formula	symmetry	theory	result
Co1 Fe1 Hf4 P2	Pm	r2SCAN	shortest Co–P bond length 2.29 Å; shortest Fe–P bond length 2.32 Å; shortest Hf–Co bond length 2.62 Å; shortest Hf–Fe bond length 2.64 Å
In1 S6 Ti3	R-3	r2SCAN	shortest Ti–S bond length 2.42 Å; shortest In–S bond length 3.10 Å
In1 Mg3 Sc4	I4/mmm	r2SCAN	shortest Sc–Mg bond length 3.06 Å; shortest Sc–In bond length 3.11 Å
LiTaO3	C2/m	r2SCAN	shortest Ta–O bond length 1.82 Å; shortest Li–O bond length 1.85 Å
Fe1 Ni2 Rh3	Cmmm	r2SCAN	shortest Fe–Rh bond length 2.56 Å; shortest Ni–Rh bond length 2.58 Å; shortest Fe–Ni bond length 2.60 Å
O3 Sm2	P-3m1	r2SCAN	shortest Sm–O bond length 2.27 Å
Li8InO6	R-3	r2SCAN	shortest Li–O bond length 1.87 Å; shortest In–O bond length 2.17 Å
Cl9 Cs3 Cu2 Mn1	P-3m1	r²SCAN+U+rVV10	shortest Cu–Cl bond length 2.44 Å; shortest Mn–Cl bond length 2.48 Å; shortest Cs–Cl bond length 3.48 Å
Ba3 Ir1 Pt1	R-3m	r²SCAN+rVV10	shortest Ir–Ir bond length 2.56 Å; shortest Ba–Pt bond length 3.08 Å; shortest Ba–Ir bond length 3.30 Å
Au8 Ga2 Ge1	C2/m	r2SCAN	shortest Au–Ga bond length 2.56 Å; shortest Au–Ge bond length 2.63 Å; shortest Au–Au bond length 2.83 Å
C12H28Cd3N30O2	C2	r²SCAN+rVV10	shortest O–H bond length 0.98 Å; shortest N–H bond length 1.01 Å; shortest C–N bond length 1.31 Å; shortest Cd–O bond length 2.23 Å; shortest Cd–N bond length 2.30 Å
Mn6FeSnN2	P4/mmm	r2SCAN	shortest Mn–N bond length 1.98 Å; shortest Mn–Fe bond length 2.76 Å; shortest Mn–Sn bond length 2.85 Å
Al3 Pd12 Zr1	P4/mmm	r2SCAN	shortest Pd–Al bond length 2.69 Å; shortest Pd–Pd bond length 2.73 Å; shortest Zr–Pd bond length 2.78 Å
Au3 Ru1 Y4	P4/mmm	r2SCAN	shortest Y–Ru bond length 2.98 Å; shortest Y–Au bond length 3.08 Å
Al3 Pd2 Pt1	P4/mmm	r2SCAN	shortest Pd–Al bond length 2.64 Å; shortest Pt–Al bond length 2.65 Å
Cu1 P2 U1	I4/mmm	r2SCAN	shortest Cu–P bond length 2.39 Å; shortest P–P bond length 2.67 Å; shortest U–P bond length 2.83 Å
B1 O1 Ti3	Cmcm	r2SCAN	shortest Ti–O bond length 2.02 Å; shortest Ti–B bond length 2.24 Å
NiPdSe	Pnma	r2SCAN	shortest Ni–Se bond length 2.33 Å; shortest Pd–Se bond length 2.56 Å
I4 Na1 Np1	C2/m	r²SCAN+rVV10	shortest Np–I bond length 3.07 Å; shortest Na–I bond length 3.16 Å
Al1 Au3 Mg2	Cmmm	r2SCAN	shortest Au–Al bond length 2.67 Å; shortest Mg–Au bond length 2.81 Å
Ag5 Au4 Ga1	P-1	r2SCAN	shortest Au–Ga bond length 2.79 Å; shortest Ag–Ag bond length 2.84 Å
BaSrGdNbO6	P-1	r2SCAN	shortest Nb–O bond length 1.99 Å; shortest Gd–O bond length 2.27 Å; shortest Sr–O bond length 2.56 Å; shortest Ba–O bond length 2.71 Å
Ce3 Li1 S4	Pm-3m	r2SCAN	shortest Ce–S bond length 2.87 Å; shortest Li–S bond length 2.87 Å
Br12 Pb5 Sr1	C2/m	r²SCAN+rVV10	shortest Pb–Br bond length 3.04 Å; shortest Sr–Br bond length 3.04 Å
BaSr3Pt	Pmn21	r²SCAN+rVV10	shortest Sr–Pt bond length 2.95 Å; shortest Ba–Pt bond length 3.02 Å
F2 O6 P2 Sb1	P-3	r²SCAN+rVV10	shortest P–O bond length 1.52 Å; shortest P–F bond length 1.54 Å; shortest Sb–O bond length 2.11 Å
Ir2 Mo4 Rh3	C2/m	r2SCAN	shortest Mo–Rh bond length 2.69 Å; shortest Mo–Ir bond length 2.70 Å
La3Co	Pnma	r2SCAN	shortest La–Co bond length 2.35 Å
Ag1 Ca1 Ga1	Imm2	r2SCAN	shortest Ga–Ga bond length 2.65 Å; shortest Ag–Ga bond length 2.67 Å; shortest Ca–Ag bond length 3.12 Å; shortest Ca–Ga bond length 3.14 Å
F5 K3 Np1 O2	I4_1/a	r²SCAN+U	shortest Np–O bond length 1.79 Å; shortest Np–F bond length 2.24 Å; shortest K–F bond length 2.53 Å
Al1 Ir1 La1	Pnma	r2SCAN	shortest Ir–Al bond length 2.59 Å; shortest La–Ir bond length 2.98 Å
Zr2Ru5InB2	P4/mbm	r2SCAN	shortest Ru–B bond length 2.19 Å; shortest Ru–In bond length 2.71 Å; shortest Zr–B bond length 2.71 Å